Simulation summary

With detailed balance with unit sticking on r2SCAN+rVV10//rev-vdW-DF2, we obtain for Ru(acac)2(CO)2 adsorbed on Ru/Si-terminated CsCl-type RuSi(110) (acac: acetylacetonate) (remark: the same calculation in rev-vdW-DF2 missed its lab check on binding energies) a log10 of the desorption rate constant in s⁻¹ at 300 °C of 11.1 and a log10 of the desorption rate constant in s⁻¹ at 400 °C of 12.6. Calculations on the reaction O-GaMe2* + O3 → O-GaMe(OOOMe)* (oxidant's insertion; following O-H* + GaMe3 → O-GaMe2* + CH4; the grafted Ga is bonded to one O and one OH of the surface) on α-cristobalite SiO2(101) with 4.9 single silanols per nm² (1.63 nm² cell) with r2SCAN+rVV10 (remark: not checked against measurements; a higher saddle may lie on the way; a lower path may exist; one determinant describes ozone poorly; the saddle covers only a later part of the step; the saddle covers only part of the step; the saddle may be that of another motion) yield a reverse activation barrier Ea(rev) of 2.27 eV. With HSE06-D3(BJ)//r2SCAN+rVV10, we obtain for the reaction O-H* + GaMe3 → O-GaMe2* + CH4 (first ligand exchange) on hydroxylated α-Al2O3(0001) with 5.1 terminal and 5.1 bridging OH per nm² (1.37 nm² cell) (remark: not checked against measurements) a reactant Ead (negative for exothermic adsorption) of -0.96 eV, a final-state energy with the by-product desorbed, referenced to the isolated reactants of -1.97 eV, a reaction energy from separated reactants to separated products at the most favorable site found of -2.20 eV and a relative energy of the adsorbed product state before desorption (separated reactants = 0) of -1.96 eV. Calculations on Ti on Si's site with added H near the interface of HfO2/SiO2 on Si0.75Ge0.25(001) strained to Si (3.2 Å into the Si0.75Ge0.25 from interface 1, the upper (001) face of Si0.75Ge0.25 against SiO2) with HISS (remark: one site in one model; the passivant doesn't stay bonded at the defect; includes a wider rearrangement of the stack; not checked against measurements) yield a H binding energy at fixed charge state q = 0 (free-atom reference, positive = bound) of 2.10 eV and a binding energy relative to an isolated H atom (positive if bound) with the Fermi level at the valence band maximum of Si0.75Ge0.25 of 2.37 eV. Calculations on a knocked-on gallium atom in GaSb (F-43m) (bonded to 4 Sb, 144-atom cell at 0 K, kicked along [-1 0.15 0.55], 46° from pointing at a bonded neighbour, on a line that passes 1.2 Å from the Sb atom 4.9 Å ahead, one trajectory after a recoil of 24.8 eV) with r²SCAN (remark: not checked against measurements; the atoms were still rearranging at a trajectory's end) yield a stored energy of the relaxed damage of 1.40 eV. With HSE06 on r2SCAN geometries, we obtain for a Zn atom (bonded to 4 O; 3.32 Å from the defect) at an O vacancy holding one H (charge -1; as H on metal; the missing O was bonded to 2 In and 2 Zn; nearest metals Zn at 2.0 Å, In at 2.0 Å, Zn at 2.2 Å, In at 2.4 Å and Zn at 3.1 Å) in amorphous 5:1:6 indium-gallium-zinc oxide (remark: such values missed their lab check; a learned potential made the glass; it may ionize in a larger cell; metals trap two of the electrons, and in HSE06 such forms are almost never as stable as charge +1) a zinc-67 quadrupolar coupling C_Q of -11.2 MHz. Calculations on a rearranged form of amorphous Si3N4 with F and NH, after adsorbing 0.9 HF per nm² (1.16 nm² cell) with r2SCAN+rVV10 (remark: a rebuilt layer, which a real surface needn't reach; from a provisional projection; one patch of a glass that a learned potential made) yield an ICOHP(H-N), mean for added H bonded to 1 N of -9.21 eV and an ICOBI bond index of the H–N bonds, averaged over added H with N coordination number 1 of 0.85. With ωB97M-V/SMD//B3LYP-D4, we obtain for the first intermediate in the aqueous cleavage of the Si-Si bond of SiH2F-SiH3 (a cluster model of silicon) by water (helped by H3PO4) (3 further explicit waters, etchant at 1 mol/L, associative path; at this point: adduct) a Si-Si Wiberg bond order (bond to the leaving group) of 0.83, an IAO-derived charge of the silicon center of 1.03 e, an IAO atomic charge on the departing Si atom of 0.19 e and a bond order (Wiberg) of the new Si–O linkage of 0.62. With rev-vdW-DF2, we obtain for a parallel bilayer of Sb2Te3 in AbCaB CaBcA stacking (sites lettered from the bottom, anions in capitals) (remark: not checked against measurements) a valence-band maximum (VBM) vs. vacuum above the slab of -4.910 eV and a conduction-band minimum (CBM) measured from the upper-surface vacuum level of -4.504 eV. Calculations on phosphorus in an interstitial position in NbAl3 (I4/mmm) (most stable site, P next to 5 Al and 3 Nb, host Al displaced off the lattice sites, P taken from PH3 with release of H2) with r²SCAN (remark: not checked against measurements) yield a heat of solution without zero-point correction of 4.17 eV and a heat of solution with zero-point correction of 3.99 eV. Calculations on the reaction Al(CH3)2Cl* → Al(CH3)Cl* + CH3* on Al/Ni-terminated NiAl(110) precovered with 3.0 Me-amd per nm² (1.64 nm² cell, Me-amd: N,N'-dimethylacetamidinate) with harmonic transition-state theory on r2SCAN+rVV10//rev-vdW-DF2 (remark: the same calculation in rev-vdW-DF2 missed its lab check on clean surfaces' barriers; any barrier to entering the layer is left out; may be too fast, as any rise to the separated fragments isn't counted) yield a decadic logarithm of the reactive sticking coefficient at 300 °C in the absence of blocking by the layer of -5.5. Calculations on the elementary step CoCl2(ads) + H(ads) → CoCl(ads) + HCl(ads) on Si-terminated CoSi2(111) at a precoverage of 10.8 H nm⁻² (1.12 nm² cell) with harmonic transition-state theory on optB88-vdW//rev-vdW-DF2 (remark: the same calculation in rev-vdW-DF2 missed its lab check on clean surfaces' barriers; the layer rearranges into a higher form than its reference, and a lower one may exist; the barrier may be too low, as DFT didn't follow the whole path) yield a log10(kf/s⁻¹) at 200 °C, per site at unit coverages of -1.5, a log10(kf/s⁻¹) at 300 °C, per site at unit coverages of 1.1, a log10(kf/s⁻¹) at 400 °C, per site at unit coverages of 3.0 and a log10 kb (s⁻¹ per site, unit coverages) at 300 °C of 8.2. With r2SCAN + Kubo-Greenwood on PBEsol geometries, we obtain for random substitution of molybdenum by tungsten in Mo (Im-3m) (6.0 per 100 lattice sites, atoms at rest, averaged over directions) (remark: the extrapolation to zero broadening is over 20% unsure; may be somewhat high, as the method gives the perfect crystal a resistivity too; spin-orbit coupling, which is left out, would probably raise it) a residual electrical resistivity of 0.37 μΩ-cm and a ρ_res/c (c = defect concentration) of 0.062 μΩ cm per % of sites. Calculations on a Xe atom (no bond to the surface) of reacted XeF2 (split into Xe (with no bond to the surface) and 2 × F (on La)) on hydroxyl-terminated hexagonal La2O3(0001) with a surface OH density of 10.0 nm⁻² (coverage 0.83 per nm²) with r2SCAN on r2SCAN+rVV10 geometries (remark: one of several forms of this termination; the surface is metastable, as it has a lower form; other products may be lower) yield an initial-state Bader charge of Xe (no core hole) of 0.02 e. Calculations on a bilayer of H-MoSeTe (Te-Mo-Se from the bottom) on H-MoSeTe (Se-Mo-Te from the bottom) with its upper layer shifted 1/6 of the cell's long diagonal from AbA AbA stacking (sites lettered from the bottom, anions in capitals, AbA BcB is at 1/3) with r2SCAN+rVV10 (remark: not checked against measurements) yield a total energy referenced to the AbA BcB-stacked structure of 42.44 meV per unit cell, an interlayer separation measured between the facing planes of atoms of 4.021 Å and a change in electrostatic potential from the bottom vacuum to the top vacuum of -4.6 mV. Calculations on the aqueous cleavage of the Ge-O bond of Ge(OH)3-OGe(OH)3 (a cluster model of GeO2) by H3PO4 (1 further explicit water, etchant at 1 mol/L, associative path) with ωB97M-V/SMD//B3LYP-D4 (remark: this method missed its lab check) yield a Gibbs free energy of activation ΔG‡ at 25 °C for the greatest climb from the reactants or any previously reached minimum of 40.2 kJ mol⁻¹, a log10 of the pseudo-first-order Eyring rate constant per bond in s⁻¹ at 25 °C and 1 mol/L etchant of 5.7 and a log_10 of the per-bond second-order Eyring rate constant (M⁻¹ s⁻¹) at 25 °C in the dilute limit of 7.1. Calculations on aqueous-phase silicon–nitrogen bond scission by H2F3⁻ in silicon oxynitride modeled as the Si(OSiH3)(NH2)2-NHSiH3 cluster (3 further explicit waters, etchant at 1 mol/L, associative path) with ωB97M-V/C-PCM//B3LYP-D4 (remark: this method missed its lab check; probably overstates the barrier, as another protonated group would leave first; ωB97M-V's Si-N barriers are far below those from measured etch rates) yield a Gibbs free energy of activation ΔG‡ at 25 °C for the greatest climb from the reactants or any previously reached minimum of 54.3 kJ mol⁻¹ and a log10 of the pseudo-first-order Eyring rate constant per bond in s⁻¹ at 25 °C and 1 mol/L etchant of 3.3. Calculations on an O atom (bonded to 3 Ga and 1 Zn at 1.86 to 2.17 Å) in amorphous gallium zinc oxide with an atomic Ga:Zn ratio of 2:1 (defect-free, quenched sample 6) with HSE06 on r2SCAN geometries (remark: such values missed their lab check; a learned potential made the glass) yield a C_Q (e²qQ/h) of ¹⁷O of -2.15 MHz. With r2SCAN molecular dynamics, we obtain for the recoil ejection of GeCl from the surface of Si0.5Ge0.5(100) (2×1), H-capped on every dimer atom, with 4.9 nm⁻² of the H exchanged for Cl (kick along the outward normal to the group GeCl as a whole, which has 2 Ge-Ge and 1 Ge-Si bonds to the surface and whose Ge lies 2.06 Å below the highest atom, 1.22 nm² cell at 0 K, one trajectory after a recoil of 7.038 eV) a perpendicular kinetic energy E⊥ of GeCl at 16.19 fs of 6.11 eV, a perpendicular kinetic energy E⊥ of GeCl at 31.59 fs of 4.44 eV, a perpendicular kinetic energy E⊥ of GeCl at 51.39 fs of 2.91 eV, a perpendicular kinetic energy E⊥ of GeCl at 75.59 fs of 2.09 eV, a perpendicular kinetic energy E⊥ of GeCl at 101.99 fs of 1.57 eV and a perpendicular kinetic energy E⊥ of GeCl at 134.99 fs of 1.06 eV. Calculations on an O atom (bonded to 3 Ga; 3.21 Å from the defect) at an O vacancy with one H 3.0 Å away (charge -1; as H on metal; the missing O was bonded to 3 Ga; the metals nearest to the vacant site are Ga at 1.0 Å, Ga at 1.8 Å, Ga at 2.5 Å, Ga at 3.0 Å and Ga at 3.2 Å) in amorphous Ga2O3 with LAK on r2SCAN geometries (remark: such values missed their lab check; a learned potential made the glass; metals trap two of the electrons; includes a lasting rearrangement of the glass) yield a C_Q (e²qQ/h) of ¹⁷O of 6.54 MHz. With DD-r2SCAN + one-dimensional multiphonon theory with HSE06 coupling, we obtain for the scandium-vacancy pair (Sc_Si–V_Si) in 4H-SiC (P63mc) (on the quasi-cubic site of Si and the quasi-cubic site of Si, net spin 2 μB at charge -1 and 3 μB at charge -2, in a metastable form at charge -2) (remark: the same atoms are lower as another defect; the spin is unsure; a lower electronic state was found; the pair isn't bound at some charges; the carrier changes its orbital on the way; one vibration describes it poorly; such values missed their lab check badly, and real capture can be far faster) a direct multiphonon electron capture cross-section at room temperature, charge state -1 of 4.5e-18 cm². Calculations on a knocked-on aluminum atom in AlAs (F-43m) (bonded to 4 As, 144-atom cell at 0 K, kicked about 3° off [100], 53° from pointing at a bonded neighbour, on a line that passes 1.8 Å from the As atom 4.3 Å ahead, one trajectory after a recoil of 24.8 eV) with r2SCAN molecular dynamics yield a time of maximum potential energy of 87.4 fs, a PKA displacement magnitude Δr at maximum E_pot of 4.71 Å, a shortest Al-Al interatomic distance in the supercell during the trajectory of 1.72 Å, a d_min(Al–As) reached in the cell of 1.92 Å and a shortest As-As interatomic distance in the supercell during the trajectory of 3.03 Å. With ωB97M-V//r2SCAN+rVV10, we obtain for the reaction InMe3 → InMe2* + Me* (dissociative adsorption) on adsorbate-free InAs(110) (1.57 nm² cell) (remark: not checked against measurements) a pre-reaction adsorption energy, negative when bound of -1.19 eV and a reaction energy ΔE, separated reactants → product of -1.59 eV. Calculations on the removal of one surface atom as TiF4(g) on bare anatase TiO2(001) after fluorine-for-oxygen substitution (10.9 O nm⁻² replaced, F:O exchange ratio 2:1) (1.28 nm² cell) with r2SCAN+rVV10 (remark: not checked against measurements; a rebuilt layer, which a real surface needn't reach; an upper bound; the starting surface has a lower form) yield a removal energy at the easiest site found, with any ligands taken from the surface of 1.35 eV. Calculations on an additional N atom in a-W64B20N16 (in one cell, at the highest saddle of the easiest endless path, with nearby atoms B 1.41, W 2.02, W 2.06 Å away, without zero-point energy) with r²SCAN (remark: not checked against measurements; a site's energy may be too low, if the glass itself settled; a most stable site has a host atom moved to another place, and a lower one may have been missed; exchange with the host's own atoms wasn't searched, and may be easier; for H in metallic glasses such barriers are mostly above the measured ones; a learned potential made the glass) yield a diffusion activation energy ED of 2.71 eV. Calculations on the acid dissociation [B(H2PO4)(OH)2] ⇌ [B(HPO4)(OH)2]⁻ + H⁺ in water (ligand, in any protonation state: phosphate) with r2SCAN-D4/SMD//B3LYP-D4 with no outer waters and a literature proton hydration energy (remark: the same calculation in ωB97M-V/SMD missed its lab check; the method's mean absolute error on like measurements is 4.0 log units) yield a pKa value at 25 °C of -0.8. With r²SCAN, we obtain for He trapped at a vacancy in Al (Fm-3m) (He next to 12 Al) a minimum He-Al distance of 2.83 Å and a He offset from the closest perfect-lattice Al position (a vacancy) of 0.00 Å. With LDA on r2SCAN+rVV10 geometries, we obtain for a wurtzite Al0.67Sc0.33N(0001) capacitor with short-circuited Pt(111) electrodes (8 cation planes thick, ordered alloy with zigzag chains of the rarer cation, fcc Pt strained to fit the film, single domain, with 1/3 O added for each outermost cation at its top interface, polarized away from the top interface) (remark: the same calculation in HSE06 missed its lab check; an interface reacted) an electron Schottky barrier height with polarization pointing away from the interface of 1.22 eV, an electron SBH at the interface on the head side of the polarization vector of 1.85 eV, a hole Schottky barrier height with polarization pointing away from the interface of 1.66 eV and a φBp at the interface where P points from the film into the electrode of 1.03 eV. Calculations on Ga vacancy near the interface of coherently strained Al0.25Ga0.75N on GaN(0001) (6.2 Å into the GaN from interface 1, the Ga face, (0001), of GaN against Al0.25Ga0.75N, at a site bonded to 4 N) with HSE (remark: one site in one model) yield a M_tot (spin) for charge state -2 of 1 μ_B, a smallest N-N interatomic distance across the vacant site (charge state -2) of 3.47 Å and a maximum Hirshfeld spin moment on a single atom (N), charge state -2 of 0.74 μ_B. Calculations on a bilayer of GaSe-type GaInS2 (S-In-Ga-S from the bottom) on GaSe-type GaInS2 (S-Ga-In-S from the bottom) sliding from AbbA BccB to AbbA CaaC stacking (sites lettered from the bottom, anions in capitals) with optB86b-vdW (remark: the same calculation in r2SCAN+rVV10 missed its lab check) yield a Frenkel–Kontorova soliton width for a shear wall of 3.85 nm. With binary-encounter-Bethe (BEB) theory on G0W0 levels//ωB97X-D3(BJ), we obtain for gaseous Ru(dmae)2 (name: bis(2-dimethylaminoethoxo)ruthenium) (remark: not checked against measurements; a ground state's spin is unsure) a total electron-impact ionization cross section at 50 eV of 39.3 Å², a total electron-impact ionization cross section at 70 eV of 41.5 Å², a total electron-impact ionization cross section at 100 eV of 40.5 Å², a total electron-impact ionization cross section at 200 eV of 32.4 Å², a total electron-impact ionization cross section at 500 eV of 19.1 Å² and a total electron-impact ionization cross section at 1000 eV of 11.6 Å². Calculations on the abstraction reaction SiH2I2 + GeH3 → SiH2I + GeH3I in the gas phase with ωB97X-D3(BJ) yield an entropy change of the reaction at 298 K and 1 bar of 10.6 J/(mol K) and a zero-point vibrational energy contribution to the heat of reaction of 1.9 kJ mol⁻¹.